DFT results

crystal; space group; case; method; remark; result
V11Co; Immm; -2.4% uniaxial strain along [001]; GGA-PBEsol; -; "mean density of states in a window of roughly ±0.4 eV centred on EF 1.233 states/eV per atom; E_strained − E_unstrained 2.173 meV atom⁻¹; stress along the uniaxial loading direction (positive for tension) -2.917 GPa"
Ga3 Pt5; Pbam; -; HSE03; -; mean density of states in a window of roughly ±0.4 eV centred on EF 0.246 states/eV per atom
Hf2MnPt9; I4/mmm; -; r²SCAN; not the ground state; "mean density of states in a window of roughly ±0.4 eV centred on EF 0.500 states/eV per atom; spin polarisation in the vicinity of the Fermi level 6.66 %; largest atomic spin magnetic moment 4.345 Bohr magnetons"
Co9 Fe1 Pt2; P3m1; -; r²SCAN; -; "mean density of states in a window of roughly ±0.4 eV centred on EF 0.749 states/eV per atom; spin polarisation in the vicinity of the Fermi level -63.59 %; largest atomic spin magnetic moment 2.971 Bohr magnetons"
B5Al3PSb7; Pmm2; -1.6% uniaxial strain along [100]; HSE; -; mean density of states in a window of roughly ±0.4 eV centred on EF 0.034 states/eV per atom
Ag1 O8 W3; C2/m; in the unit cell of Cr3AgO8; r²SCAN; -; mean density of states in a window of roughly ±0.4 eV centred on EF 0.314 states/eV per atom
Ag3 Al4 Ir1 Ta4; Amm2; pressurized to 10 GPa; TASK; -; mean density of states in a window of roughly ±0.4 eV centred on EF 0.447 states/eV per atom
Al4 Ge1 Ru6 Si1; C2/m; ε_[100] = +0.5%, uniaxial; GGA-PBEsol; -; "mean density of states in a window of roughly ±0.4 eV centred on EF 0.567 states/eV per atom; E_strained − E_unstrained 0.316 meV atom⁻¹; stress along the uniaxial loading direction (positive for tension) 1.593 GPa"
In4Ga3N6Sb; R3m; -; r²SCAN; -; mean density of states in a window of roughly ±0.4 eV centred on EF 0.087 states/eV per atom
IrGa4Al; I4/mcm; -3.6% biaxial strain in the (001) plane; r²SCAN+rVV10; doubtful: the average over energy may be far from the value at the Fermi level itself, and can even change the other way; mean density of states in a window of roughly ±0.4 eV centred on EF 0.354 states/eV per atom
Ag1 Cu2 O4; Imma; biaxially strained by -0.5% in the (010) plane; r²SCAN; -; "mean density of states in a window of roughly ±0.4 eV centred on EF 0.432 states/eV per atom; E_strained − E_unstrained 0.447 meV atom⁻¹; direction-averaged in-plane stress σip (positive for tension) -0.678 GPa"
Al1 Cl6 Ni1; C2/m; -; LDA; -; "mean density of states in a window of roughly ±0.4 eV centred on EF 0.378 states/eV per atom; spin polarisation in the vicinity of the Fermi level 58.19 %; largest atomic spin magnetic moment 0.621 Bohr magnetons"